V_O near the interfaces of a ZrO₂/SiO₂ bilayer on Si(001), 4.7 Å into amorphous ZrO₂ from interface 3 (the second SiO₂/ZrO₂ interface), site bonded to 3 Zr by HISS (remark: one site in one model; one charge is only metastable; the glass itself may hold the carrier; not converged with the cell's size; the same calculation in HSE06 missed its lab check) → trap energy ET − EV for the 0/-1 transition, referenced to the Si valence band 1.53 eV
H interstitial close to the Si(001)/Al₂O₃ interface, 0.5 Å into the amorphous Al2O3 from interface 1, the upper (001) face of Si against Al2O3, bonded to 1 O at charge +1, bonded to 1 Al at charge -1 by r2SCAN meta-GGA (remark: one site in one model; its depth differs with its charge; the same calculation in HSE06 missed its lab check) → trap energy ET − EV for the +1/-1 transition, referenced to the Si valence band 0.67 eV
a Si vacancy near the interface of HfO2 on Si(001), 1.6 Å into the Si from interface 2, the lower (001) face of Si against HfO2, at a site bonded to 4 Si by TASK (remark: one site in one model; the defect moves or rebonds away from this site; includes a wider rearrangement of the stack; not converged with the cell's size; the same calculation in HSE06 missed its lab check) → trap energy ET − EV for the +2/+1 transition, referenced to the Si valence band 0.09 eV
F at an O vacancy near the interface of Al-doped HfO₂/SiO₂ on Si(001), 0.5 Å into the amorphous SiO2 from interface 2, the first interface of SiO2 with HfO2 by TASK (remark: one site in one model; one charge is only metastable; the passivant doesn't stay bonded at the defect; the same calculation in HSE06 missed its lab check) → trap energy ET − EV for the 0/-1 transition, referenced to the Si valence band -1.49 eV
near-interface N vacancy with incorporated O in the Si₃N₄/Si(001) stack, in the amorphous Si₃N₄, 2.1 Å away from interface 1 by TASK (remark: one site in one model; one charge is only metastable; the same calculation in HSE06 missed its lab check) → trap energy ET − EV for the +1/0 transition, referenced to the Si valence band 1.30 eV
V_Si(H)_3 complex in the near-interface region of Si₂N₂O on Si(001), 3.5 Å from interface 1 on the Si side by HSE06 hybrid DFT (remark: one site in one model; one charge is only metastable; an unsure charge correction; this method missed its lab check) → trap energy ET − EV for the +3/+2 transition, referenced to the Si valence band -0.21 eV
interstitial B near the interface of Si4O5N2 on Si(001), 0.5 Å into the amorphous Si4O5N2 from interface 2, bonded to 1 O + 2 Si at charge +1, bonded to 1 N + 1 O + 1 Si at charge -1 by r2SCAN meta-GGA (remark: one site in one model; one charge is only metastable; includes a wider rearrangement of the stack; its depth differs with its charge; the same calculation in HSE06 missed its lab check) → trap energy ET − EV for the +1/-1 transition, referenced to the Si valence band 0.85 eV
V_O near the interfaces of a Hf₀.₅Zr₀.₅O₂/SiO₂ bilayer on Si(001), depth 0.1 Å in the amorphous Hf₀.₅Zr₀.₅O₂, from interface 2 (the first interface between SiO₂ and Hf₀.₅Zr₀.₅O₂) by r2SCAN meta-GGA (remark: one site in one model; one charge is only metastable; the glass itself may hold the carrier; the defect moves or rebonds away from this site; includes a wider rearrangement of the stack; a lower structure may be missing; the same calculation in HSE06 missed its lab check) → trap energy ET − EV for the +2/+1 transition, referenced to the Si valence band 0.87 eV
an O dangling bond (backed by one Si) with added F near the interface of SiO2 on Si(001) (model 2), 3.8 Å into the amorphous SiO2 from interface 2 by r2SCAN meta-GGA (remark: one site in one model; one charge is only metastable; a lower structure may be missing; the passivant doesn't stay bonded at the defect; the defect moves or rebonds away from this site; a nearby site is lower; a lower state of another sort isn't counted; its depth differs with its charge; the same calculation in HSE06 missed its lab check) → trap energy ET − EV for the 0/-1 transition, referenced to the Si valence band -1.71 eV